DFT results

r2SCAN on HSE06 geometries gives the As–Sc complex (As_Si–Sc_Si) in 4H-silicon carbide (4H polytype, charge +1, spin 1/2, on the hexagonal site of Si and the quasi-cubic site of Si, about Cs symmetry, nucleus: C with 4 Si at 1.90 to 1.94 Å and 1 Sc at 2.89 Å, 3.18 Å from the atom with the most spin) a net unpaired spin inside the atomic Voronoi polyhedron of 0.030 electrons. DD-PBE0 on HSE06 geometries gives the Pt–S complex (Pt_Si–S_Si) in silicon (Si) (charge -1, spin 1/2, about Cs symmetry, nucleus: Si with 4 Si at 2.36 to 2.37 Å, 3.83 Å from the atom with the most spin, mean of 2 alike) (remark: this charge is never the stable one) a net unpaired spin inside the atomic Voronoi polyhedron of 0.045 electrons. r2SCAN on HSE06 geometries gives F on O's site next to Sc on Hf's site in HfO2 [Pca21] (charge -1, spin 1/2, on the O site with 3 Hf at a mean 2.10 Å, about C1 symmetry, nucleus: Hf with 7 O at 2.06 to 2.25 Å, 3.44 Å from the atom with the most spin) (remark: this charge is never the stable one; the electron may be partly the host's own) a net unpaired spin inside the atomic Voronoi polyhedron of 0.060 electrons. r2SCAN on HSE06 geometries gives Al on Zr's site next to Al on Zr's site in HfZrO4 [Pc] (polar orthorhombic phase, Hf and Zr in alternate (001) planes, charge -1, spin 1/2, about C1 symmetry, nucleus: Hf with 7 O at 2.06 to 2.33 Å, 3.48 Å from the atom with the most spin) (remark: this charge is never the stable one) a net unpaired spin inside the atomic Voronoi polyhedron of -0.001 electrons. r2SCAN on HSE06 geometries predicts that the O–Sn complex (O_C–Sn_C) in carbon (C) [Fd-3m] (charge -1, spin 1/2, about C1 symmetry, nucleus: C with 1 O at 1.30 Å and 3 C at 1.50 to 1.55 Å, 3.06 Å from the atom with the most spin) has a net unpaired spin inside the atomic Voronoi polyhedron of 0.037 electrons.